First-principles data

Task: estimate the LDA + Kubo-Greenwood on PBEsol geometries result for zirconium atoms randomly occupying aluminum lattice sites in Al₃Zr [I4/mmm, No. 139] (tetragonal D0_23, overall defect site fraction 2.9/100, or 4% on the aluminum sublattice, frozen lattice, mean over directions) (remark: not checked against measurements).
Answer: residual resistivity 98.9 μΩ cm and residual resistivity per defect concentration 34 μΩ cm per % of sites

Q: What does LDA + Kubo-Greenwood on PBEsol geometries give for randomly located silicon vacancy defects (V_Si) in WSi₂ [I4/mmm, No. 139] (18% of Si sites, equivalent to 12.2 per 100 total lattice sites, no thermal vibrations, isotropic average) (remark: not checked against measurements; the host has few or slow carriers, so it may be off severalfold; a cell changed shape, which a film might not allow)?
A: The residual resistivity is 184 μΩ cm and the residual resistivity per defect concentration is 15 μΩ cm per % of sites.

Task: estimate the PBEsol + Kubo-Greenwood result for randomly located silicon vacancy defects (V_Si) in TaSi₂ [P6₂22, No. 180] (9% of Si sites, equivalent to 5.8 per 100 total lattice sites, no thermal vibrations, isotropic average) (remark: not checked against measurements).
Answer: residual resistivity 164 μΩ cm and residual resistivity per defect concentration 28 μΩ cm per % of sites

Task: estimate the PBEsol + Kubo-Greenwood result for randomly placed H atoms on C sites in TiC [Fm-3m] (12.0 per 100 lattice sites, or 24% of the C sites, atoms at rest, averaged over directions) (remark: not checked against measurements).
Answer: residual resistivity 202 μΩ cm and residual resistivity per defect concentration 17 μΩ cm per % of sites

Q: What does r²SCAN + Kubo-Greenwood on PBEsol geometries give for disorder due to antisite defects in MoSi₂ [I4/mmm, No. 139] (degree of long-range order η = 0.76, 1 for perfect order, 0 for a random alloy, no lattice vibrations, isotropic average) (remark: not checked against measurements; the true value may be far higher, owing to localization; the host has few or slow carriers, so it may be off severalfold; run without spin, though such a defect may be magnetic)?
A: The residual resistivity is 435 μΩ cm.

Task: estimate the LDA + Kubo-Greenwood on PBEsol geometries result for phosphorus atoms randomly occupying silicon lattice sites in TiSi₂ [Fddd, No. 70] (4% of Si sites, equivalent to 2.9 per 100 total lattice sites, no thermal vibrations, isotropic average) (remark: not checked against measurements; the extrapolation to zero broadening is over 20% unsure; may be somewhat high, as the method gives the perfect crystal a resistivity too).
Answer: residual resistivity 5.4 μΩ cm and residual resistivity per defect concentration 1.9 μΩ cm per % of sites

Q: What does r²SCAN + Kubo-Greenwood on PBEsol geometries give for randomly located copper vacancy defects (V_Cu) in CuAl₂ [I4/mcm, No. 140] (19% of Cu sites, equivalent to 6.2 per 100 total lattice sites, no thermal vibrations, isotropic average) (remark: not checked against measurements)?
A: The residual resistivity is 11.2 μΩ cm and the residual resistivity per defect concentration is 1.8 μΩ cm per % of sites.

Q: What does LDA + Kubo-Greenwood on PBEsol geometries give for aluminum atoms randomly occupying hafnium lattice sites in HfN [Fm-3m, No. 225] (12% of Hf sites, equivalent to 5.8 per 100 total lattice sites, no thermal vibrations, isotropic average) (remark: not checked against measurements)?
A: The residual resistivity is 25.3 μΩ cm and the residual resistivity per defect concentration is 4.4 μΩ cm per % of sites.

Q: What does PBEsol + Kubo-Greenwood give for W₅₄Si₃₆N₁₀ (amorphous) (prepared by melt quenching, static atoms) (remark: the same calculation in r2SCAN missed its lab check on glasses; a learned potential made the glass)?
A: The residual resistivity is 194 μΩ cm.

Task: estimate the r²SCAN + Kubo-Greenwood on PBEsol geometries result for Ta₅₄Al₃₆C₁₀ (amorphous) (prepared by melt quenching, static atoms) (remark: this method missed its lab check on glasses; a learned potential made the glass).
Answer: residual resistivity 195 μΩ cm

Task: estimate the LDA + Kubo-Greenwood on PBEsol geometries result for ruthenium atoms randomly occupying silicon lattice sites in Ru₂Si [Pnma, No. 62] (19% of Si sites, equivalent to 6.2 per 100 total lattice sites, no thermal vibrations, isotropic average) (remark: not checked against measurements).
Answer: residual resistivity 136 μΩ cm and residual resistivity per defect concentration 22 μΩ cm per % of sites

Task: estimate the r²SCAN + Kubo-Greenwood on PBEsol geometries result for randomly distributed N interstitials in NiAl [Pm-3m, No. 221] (concentration of 6.1 per 100 host sites, no thermal vibrations, isotropic average) (remark: not checked against measurements).
Answer: residual resistivity 86.9 μΩ cm and residual resistivity per defect concentration 14 μΩ cm per % of sites

Q: What does PBEsol + Kubo-Greenwood give for randomly placed Ni vacancies in NiSi [Pnma] (6.2 per 100 lattice sites, or 12% of the Ni sites, atoms at rest, averaged over directions) (remark: not checked against measurements; a cell changed shape, which a film might not allow)?
A: The residual resistivity is 57.1 μΩ cm and the residual resistivity per defect concentration is 9.1 μΩ cm per % of sites.

Task: estimate the PBEsol + Kubo-Greenwood result for randomly placed Si atoms on Ta sites in TaN [Fm-3m] (2.9 per 100 lattice sites, or 6% of the Ta sites, atoms at rest, averaged over directions) (remark: not checked against measurements; may be somewhat high, as the method gives the perfect crystal a resistivity too; the perfect host distorts too; part may come from the host's own distortion).
Answer: residual resistivity 59.1 μΩ cm and residual resistivity per defect concentration 20 μΩ cm per % of sites

Task: estimate the LDA + Kubo-Greenwood on PBEsol geometries result for amorphous Ti54C36N10 (melt-quenched, atoms at rest) (remark: the same calculation in r2SCAN missed its lab check on glasses; some light atoms bonded to each other; a learned potential made the glass).
Answer: residual resistivity 233 μΩ cm

Task: estimate the PBEsol + Kubo-Greenwood result for silicon atoms randomly occupying molybdenum lattice sites in Mo₃Si [Pm-3n, No. 223] (4% of Mo sites, equivalent to 3.1 per 100 total lattice sites, no thermal vibrations, isotropic average) (remark: not checked against measurements).
Answer: residual resistivity 44.8 μΩ cm and residual resistivity per defect concentration 14 μΩ cm per % of sites

Q: What does r²SCAN + Kubo-Greenwood on PBEsol geometries give for Ta₄₈Si₁₂N₄₀ (amorphous) (prepared by melt quenching, static atoms) (remark: this method missed its lab check on glasses; a learned potential made the glass)?
A: The residual resistivity is 279 μΩ cm.

Task: estimate the r²SCAN + Kubo-Greenwood on PBEsol geometries result for randomly located tantalum vacancy defects (V_Ta) in TaC [Fm-3m, No. 225] (24% of Ta sites, equivalent to 12.0 per 100 total lattice sites, no thermal vibrations, isotropic average) (remark: not checked against measurements; some light atoms bonded to each other).
Answer: residual resistivity 191 μΩ cm and residual resistivity per defect concentration 16 μΩ cm per % of sites

Task: estimate the r²SCAN + Kubo-Greenwood on PBEsol geometries result for randomly distributed C interstitials in RhAl [Pm-3m, No. 221] (concentration of 6.1 per 100 host sites, no thermal vibrations, isotropic average) (remark: not checked against measurements; over 15% unsure, as the sampled cells differ; a cell changed shape, which a film might not allow).
Answer: residual resistivity 86.4 μΩ cm and residual resistivity per defect concentration 14 μΩ cm per % of sites

Q: What does LDA + Kubo-Greenwood on PBEsol geometries give for disorder due to antisite defects in Al₃Sc [Pm-3m, No. 221] (degree of long-range order η = 0.49, 1 for perfect order, 0 for a random alloy, no lattice vibrations, isotropic average) (remark: not checked against measurements)?
A: The residual resistivity is 88.9 μΩ cm.

Q: What does r²SCAN + Kubo-Greenwood on PBEsol geometries give for randomly placed Al vacancies in LiAl [Fd-3m] (6.2 per 100 lattice sites, or 12% of the Al sites, atoms at rest, averaged over directions) (remark: not checked against measurements; many defects may have changed form on relaxing)?
A: The residual resistivity is 127 μΩ cm and the residual resistivity per defect concentration is 20 μΩ cm per % of sites.

Q: What does PBEsol + Kubo-Greenwood give for randomly located molybdenum vacancy defects (V_Mo) in Mo₃Al [Pm-3n, No. 223] (4% of Mo sites, equivalent to 3.1 per 100 total lattice sites, no thermal vibrations, isotropic average) (remark: not checked against measurements)?
A: The residual resistivity is 134 μΩ cm and the residual resistivity per defect concentration is 43 μΩ cm per % of sites.

Task: estimate the LDA + Kubo-Greenwood on PBEsol geometries result for osmium atoms randomly occupying aluminum lattice sites in Os₂Al₃ [I4/mmm, No. 139] (defect concentration 6.0 per 100 sites overall, 10% on the Al sublattice, FM starting configuration, frozen lattice, orientationally averaged, 1/ρ = 1/ρ_↑ + 1/ρ_↓) (remark: not checked against measurements; over 15% unsure, as the sampled cells differ; spin mixing could raise it).
Answer: residual resistivity 204 μΩ cm and residual resistivity per defect concentration 34 μΩ cm per % of sites

Task: estimate the r²SCAN + Kubo-Greenwood on PBEsol geometries result for randomly placed P atoms on Ti sites in Ti [P63/mmc] (6.2 per 100 lattice sites, atoms at rest, averaged over directions) (remark: not checked against measurements; many defects may have changed form on relaxing; a cell changed shape, which a film might not allow).
Answer: residual resistivity 161 μΩ cm and residual resistivity per defect concentration 26 μΩ cm per % of sites

Task: estimate the LDA + Kubo-Greenwood on PBEsol geometries result for randomly located platinum vacancy defects (V_Pt) in Pt₂Si [I4/mmm, No. 139] (9% of Pt sites, equivalent to 6.1 per 100 total lattice sites, no thermal vibrations, isotropic average) (remark: not checked against measurements; spin-orbit coupling, which is left out, would probably raise it; even the perfect host changes shape in PBEsol, so it may not keep this structure).
Answer: residual resistivity 47.3 μΩ cm and residual resistivity per defect concentration 7.8 μΩ cm per % of sites

Q: What does PBEsol + Kubo-Greenwood give for Ru₃₅Si₆₅ (amorphous) (prepared by melt quenching, static atoms) (remark: the same calculation in r2SCAN missed its lab check on glasses; the true value may be far higher, owing to localization; such Si-rich glasses come out far too low; a learned potential made the glass)?
A: The residual resistivity is 615 μΩ cm.

Q: What does LDA + Kubo-Greenwood on PBEsol geometries give for Mo₈₀P₂₀ (amorphous) (prepared by melt quenching, static atoms) (remark: the same calculation in r2SCAN missed its lab check on glasses; a learned potential made the glass)?
A: The residual resistivity is 124 μΩ cm.

Task: estimate the LDA + Kubo-Greenwood on PBEsol geometries result for randomly located silicon vacancy defects (V_Si) in NbSi₂ [P6₂22, No. 180] (18% of Si sites, equivalent to 12.2 per 100 total lattice sites, no thermal vibrations, isotropic average) (remark: not checked against measurements; many defects may have changed form on relaxing; not fully relaxed).
Answer: residual resistivity 193 μΩ cm and residual resistivity per defect concentration 16 μΩ cm per % of sites

Task: estimate the LDA + Kubo-Greenwood on PBEsol geometries result for randomly placed Pt atoms on Si sites in PtSi [Pnma] (3.0 per 100 lattice sites, or 6% of the Si sites, atoms at rest, averaged over directions) (remark: not checked against measurements; the perfect host distorts too; part may come from the host's own distortion).
Answer: residual resistivity 47.4 μΩ cm and residual resistivity per defect concentration 16 μΩ cm per % of sites

Task: estimate the r²SCAN + Kubo-Greenwood on PBEsol geometries result for randomly distributed O interstitials in Ru [P6₃/mmc, No. 194] (concentration of 12.0 per 100 host sites, no thermal vibrations, isotropic average) (remark: not checked against measurements).
Answer: residual resistivity 76.2 μΩ cm and residual resistivity per defect concentration 6.4 μΩ cm per % of sites

Q: What does PBEsol + Kubo-Greenwood give for disorder due to antisite defects in Pd₂Al₃ [P-3m1, No. 164] (degree of long-range order η = 0.00, 1 for perfect order, 0 for a random alloy, no lattice vibrations, isotropic average) (remark: not checked against measurements; the lattice partly rebuilt itself on relaxing; a cell changed shape, which a film might not allow; not fully relaxed)?
A: The residual resistivity is 113 μΩ cm.

Task: estimate the r²SCAN + Kubo-Greenwood on PBEsol geometries result for randomly placed Ca atoms on Al sites in Al2Ca [Fd-3m] (5.9 per 100 lattice sites, or 9% of the Al sites, atoms at rest, averaged over directions) (remark: not checked against measurements).
Answer: residual resistivity 76.1 μΩ cm and residual resistivity per defect concentration 13 μΩ cm per % of sites